r2SCAN+rVV10 gives Na3ScCl6 in P42/mmc a ρ_calc of 2.31 g/cm³, a formation energy with respect to competing phases of 51 meV atom⁻¹ and a cohesive energy per atom of 3.80 eV atom⁻¹.